crystal	case	functional	remark	result
breaking of the Si-N bond in a cluster model of SiCN, Si(CH₃)₃-NHSiH₃, by H₃PO₄ with H₃O⁺ participation in the aqueous phase	with 3 extra waters treated explicitly, 1 mol L⁻¹ preassembled etchant, direct pathway involving no adduct	LC-ωPBE-D3(BJ)/SMD//B3LYP-D4	this method missed its lab check; ωB97M-V's Si-N barriers are far below those from measured etch rates	Δ‡G at 25 °C (greatest increase from the reactants or any preceding local minimum) 32.3 kJ mol⁻¹; log10 of the per-bond transition state theory rate in s⁻¹ at 25 °C with 1 M preformed etchant complex 7.1
aqueous In-O scission with HCl as the etching species (In(OH)F(H₂O)-OIn(OH)₂(H₂O) cluster for In₂O₃)	via initial addition of the incoming ligand to the metal, 1 M etchant as a preformed complex, 3 added explicit waters	ωB97M-V/C-PCM//B3LYP-D4	this method missed its lab check; the metal has fewer neighbors than in many solids, so may react far more easily than its film; the metal may hold too few waters; ωB97M-V's barriers on metals are below measured ones; forms with a further bridge, which can be much lower, were left out	Δ‡G at 25 °C (greatest increase from the reactants or any preceding local minimum) 44.1 kJ mol⁻¹; log10 of the per-bond transition state theory rate in s⁻¹ at 25 °C with 1 M preformed etchant complex 5.1
cleavage of the Ge–H bond in the GeH(SiH₃)₂–H cluster model of SiGe by NH₂O⁻ in aqueous solution	extra explicit H2O: 3, etchant: 1 mol/L, pathway: direct, no adduct	LC-ωPBE-D3(BJ)/SMD//B3LYP-D4	this method missed its lab check; ωB97M-V's barriers for Ge and SiGe are far above those from measured etch rates	Δ‡G at 25 °C (greatest increase from the reactants or any preceding local minimum) 129.3 kJ mol⁻¹; log10 of the per-bond transition state theory rate in s⁻¹ at 25 °C in 1 M etchant -9.9
hydrolytic cleavage of the gallium–oxygen bond of the Ga₂O₃ model compound GaCl₂(H₂O)-OGa(OH)₂(H₂O) by H2O in an aqueous medium	model with 3 extra explicit waters, bond hydrolysis in pure water	LC-ωPBE-D3(BJ)/SMD//B3LYP-D4	this method missed its lab check; the metal has fewer neighbors than in many solids, so may react far more easily than its film; the metal may hold too few waters; ωB97M-V's barriers on metals are below measured ones; forms with a further bridge, which can be much lower, were left out	Δ‡G at 25 °C (greatest increase from the reactants or any preceding local minimum) 36.2 kJ mol⁻¹; log10 of the per-bond transition state theory rate in s⁻¹ at 25 °C in pure H2O 6.5
aqueous WO₂(OH)-OWO₂OH + HF₂⁻ reaction (W–O cleavage, WO₃ cluster model)	+1 explicit H₂O, etchant 1 mol/L, metal coordinates the incoming group first	r2SCAN-D4/SMD//B3LYP-D4	this method missed its lab check; the metal has fewer neighbors than in many solids, so may react far more easily than its film; the metal may hold too few waters; with so few waters the barrier may be far off; ωB97M-V's barriers on metals are below measured ones; forms with a further bridge, which can be much lower, were left out	Δ‡G at 25 °C (greatest increase from the reactants or any preceding local minimum) 32.3 kJ mol⁻¹; log10 of the per-bond transition state theory rate in s⁻¹ at 25 °C in 1 M etchant 7.1
aqueous Ga-P scission with H₃PO₄ as the etching species (Ga(OH)₂(H₂O)-PH₂ cluster for GaP)	1 M etchant, 2 more waters treated explicitly, bond from the metal to the incoming group forms first	ωB97M-V/C-PCM//B3LYP-D4	this method missed its lab check; the metal has fewer neighbors than in many solids, so may react far more easily than its film; the metal may hold too few waters; ωB97M-V's barriers on metals are below measured ones	Δ‡G at 25 °C (greatest increase from the reactants or any preceding local minimum) 67.2 kJ mol⁻¹; log10 of the per-bond transition state theory rate in s⁻¹ at 25 °C in 1 M etchant 1.0
breaking of the Y-O bond in a cluster model of Y₂O₃, Y(OH)₂(H₂O)-OY(OH)₂(H₂O), by aqueous H₂O₂ along a pathway that preserves the latter's O-O bond	1 M etchant, 3 extra explicit solvent waters, competing path to the lowest found, bond from metal to incoming group forms first	LC-ωPBE-D3(BJ)/SMD//B3LYP-D4	this method missed its lab check; the metal has fewer neighbors than in many solids, so may react far more easily than its film; the metal may hold too few waters; ωB97M-V's barriers on metals are below measured ones; forms with a further bridge, which can be much lower, were left out	Δ‡G at 25 °C (greatest increase from the reactants or any preceding local minimum) 46.9 kJ mol⁻¹
aqueous Hf-O scission with HF as the etching species (Hf(OH)₃-OHf(OH)₃ cluster for HfO₂)	1 M etchant, 2 extra explicit solvent waters, competing path to the lowest found, bond from metal to incoming group forms first	PBE0-D3(BJ)/SMD//B3LYP-D4	this method missed its lab check; the metal has fewer neighbors than in many solids, so may react far more easily than its film; the metal may hold too few waters; ωB97M-V's barriers on metals are below measured ones; forms with a further bridge, which can be much lower, were left out	Δ‡G at 25 °C (greatest increase from the reactants or any preceding local minimum) 44.3 kJ mol⁻¹
the aqueous oxidation of the Si-H bond of Si(SiH3)(SnH3)(OH)-H (a cluster model of SiGeSn) by H2O2	3 further explicit waters, etchant at 1 mol/L, one-step oxidation	r2SCAN-D4/SMD//B3LYP-D4	this method missed its lab check; another saddle is lower in this method; a lower path may exist	Δ‡G at 25 °C (greatest increase from the reactants or any preceding local minimum) 96.0 kJ mol⁻¹; log10 of the per-bond transition state theory rate in s⁻¹ at 25 °C in 1 M etchant -4.0
aqueous AlCl₂(H₂O)-SbH₂ + OH⁻ reaction (Al–Sb cleavage, AlSb cluster model)	with 3 extra water molecules treated explicitly, 1 mol L⁻¹ etchant, via hydrolysis	LC-ωPBE-D3(BJ)/SMD//B3LYP-D4	this method missed its lab check; the metal has fewer neighbors than in many solids, so may react far more easily than its film; the metal may hold too few waters; ωB97M-V's barriers on metals are below measured ones	Δ‡G at 25 °C (greatest increase from the reactants or any preceding local minimum) 30.6 kJ mol⁻¹; log10 of the per-bond transition state theory rate in s⁻¹ at 25 °C in 1 M etchant 7.4
aqueous Zr-O scission with HF as the etching species (Zr(OH)₃-OZr(OH)₃ cluster for ZrO₂)	no additional explicit H2O molecules, 1 mol/L etchant, path in which the incoming group first binds to the metal	r2SCAN-D4/SMD//B3LYP-D4	this method missed its lab check; the metal has fewer neighbors than in many solids, so may react far more easily than its film; the metal may hold too few waters; ωB97M-V's barriers on metals are below measured ones; forms with a further bridge, which can be much lower, were left out	Δ‡G at 25 °C (greatest increase from the reactants or any preceding local minimum) 55.1 kJ mol⁻¹; log10 of the per-bond transition state theory rate in s⁻¹ at 25 °C in 1 M etchant 3.1
reaction of the F⁻ anion with Y(OH)₂(H₂O)–OY(OH)₂(H₂O) (model compound for Y₂O₃) that cleaves the Y–O linkage in water	1 M etchant, 3 more waters treated explicitly, bond from the metal to the incoming group forms first	ωB97M-V/C-PCM//B3LYP-D4	this method missed its lab check; rough, as its top isn't a saddle; the metal has fewer neighbors than in many solids, so may react far more easily than its film; the metal may hold too few waters; ωB97M-V's barriers on metals are below measured ones; forms with a further bridge, which can be much lower, were left out	Δ‡G at 25 °C (greatest increase from the reactants or any preceding local minimum) 30.6 kJ mol⁻¹; log10 of the per-bond transition state theory rate in s⁻¹ at 25 °C in 1 M etchant 7.4